crystal & symmetry & system & theory & machine learning force field (MLFF) energy of nondissociative H$_{2}$O adsorption at MLFF-relaxed geometries [eV] \\
\hline
Fe$_{6}$AlGe (1 1 2) surface & P4/mmm & - & PET-MAD & -0.41 \\
V4Ge2C & P-62m & (11-20) surface & PET-MAD & -1.43 \\
Heusler Ni$_{2}$TiSn (1 1 0) surface & - & - & PET-MAD & -0.92 \\
HfTa$_{2}$N (0 0 1) surface & P4/nmm & - & PET-MAD & -0.72 \\
Rh$_{4}$GaGe$_{3}$ (10-11) surface & R3 & - & PET-MAD & -0.44 \\
Ba3Nb4O12 & Im-3m & (100) surface & PET-MAD & -0.88 \\
cubic spinel cadmium indate (1 0 0) surface & - & - & PET-MAD & -1.38 \\
ZrTaC$_{2}$ (10-14) surface & R-3m & - & PET-MAD & -0.76 \\
BaPt2Al & Pmmn & (001) surface & PET-MAD & -1.00 \\
Y$_{2}$Ni$_{2}$Bi (0 1 0) surface & Cmmm & - & PET-MAD & -0.79 \\
Ta$_{2}$NbC$_{2}$ (01-15) surface & R-3m & - & PET-MAD & -0.97 \\
Fe$_{3}$NiP$_{2}$ (0 1 0) surface & Pmc2$_{1}$ & - & PET-MAD & -0.75 \\
rock-salt zirconium mononitride (1 0 0) surface & Fm-3m & - & PET-MAD & -0.66 \\
TiNb$_{3}$C$_{4}$ (2 0 1) surface & Cmmm & - & PET-MAD & -0.61 \\